Task: estimate the binary-encounter-Bethe (BEB) theory on G0W0 levels//ωB97X-D3(BJ) result for gaseous TiF4(NMe3) (name: tetrafluoro(trimethylamine)titanium) (remark: not checked against measurements).
Answer: maximum total electron ionization cross section σ_max 18.4 Å² and energy of the electron-impact ionisation cross-section maximum 96 eV

Q: What does DFT-r2SCAN give for N_O-Sc_Hf in hafnium dioxide (space group Pca21) (charge 0, at a 3-fold site of O, C1 symmetry)?
A: The nitrogen–oxygen bond distance in the defect center is 1.528 Å and the total spin magnetic moment is 0 Bohr magnetons.

Task: estimate the r2SCAN on HSE06 geometries result for Re on Zn's site in wurtzite ZnO (space group P63mc) (charge +2, spin 3/2, about Cs symmetry, nucleus: Zn with 4 O at 1.96 to 2.07 Å, 3.47 Å from the atom with the most spin, mean of 2 alike) (remark: the isotropic part lacks core polarization).
Answer: isotropic part of the zinc-67 hyperfine coupling 5.18 MHz and Zn-67 anisotropic HFCC A_dip (A∥ = A_iso + 2A_dip) 0.29 MHz

Q: What does HSE06 ΔSCF on r2SCAN geometries give for Sc_Si-F_i in 4H-carborundum (4H polytype, charge 0, on the C site with 4 Si at 1.89 Å and the Si site with 4 C at 1.88 to 1.89 Å, atom: Sc with 1 F at 1.87 Å, 4 C at 2.08 to 2.20 Å and 3 Si at 2.58 to 2.59 Å, part of the defect) (remark: such values missed their lab check, which had only other elements)?
A: The Sc 2p core-level binding energy shift relative to substitutional Sc on the Si site in charge state -1 is 0.07 eV.

Task: estimate the DFT-r2SCAN result for an O atom (bonded to 2 In and 2 Zn; 3.38 Å from the defect) at an O vacancy holding one H (charge -1; as H on metal; the missing O was bonded to 1 In, 1 Ga and 2 Zn; nearest metals Ga at 1.7 Å, Zn at 1.9 Å, In at 2.1 Å, Zn at 2.2 Å and Zn at 3.4 Å) in amorphous InGaZnO4 (cooled at 270 K/ps) (remark: such values missed their lab check; a learned potential made the glass; metals trap two of the electrons, and in HSE06 such forms are almost never as stable as charge +1).
Answer: nuclear quadrupole coupling constant C_Q of ¹⁷O 2.10 MHz and electric field gradient asymmetry parameter 0.47

Q: What does r2SCAN+rVV10//rev-vdW-DF2 give for the overall reaction Mo(PF3)6 (g) + 2SiHCl3 (g) + 2H2 (g) → MoSi2 (s) + 6PF3 (g) + 6HCl (g) (remark: this method missed its lab check, putting depositions too far uphill)?
A: The reaction free energy at 200 °C with each gas at 1 bar is 1.87 eV, the reaction free energy at 300 °C with each gas at 1 bar is 0.77 eV and the reaction free energy at 400 °C with each gas at 1 bar is -0.32 eV.

Q: What does DFT-r2SCAN give for C_O-Ti_Hf in hafnium zirconate (space group Pc) (polar orthorhombic phase, Hf and Zr in alternate (001) planes, charge +2, at a 3-fold site of O, C1 symmetry, local vibrational mode: the only one) (remark: its lab check passed, but had no case like this)?
A: The Δω_harm (¹²C→¹³C at defect C) is -26.7 cm⁻¹.

Task: estimate the r2SCAN+rVV10 result for one triplet O2 molecule in amorphous phase of La2Si2O7 (at one cell's bottleneck, centred 1.36 Å from the nearest atom of the undisturbed glass, closest contact O to O 2.51 Å) (remark: not checked against measurements; a learned potential made the glass; bonds of the glass change; the search can miss sites where the gas takes an electron or reacts; a lower path may be missing).
Answer: activation energy of permeability (peak of the lowest-barrier path across the glass, gas-phase reference) 2.24 eV, diffusion energy barrier ΔE_diff (top of the easiest pathway through the glass, with the lowest-energy site as zero) 2.39 eV and ΔE_ZPE for the barrier to permeation 0.04 eV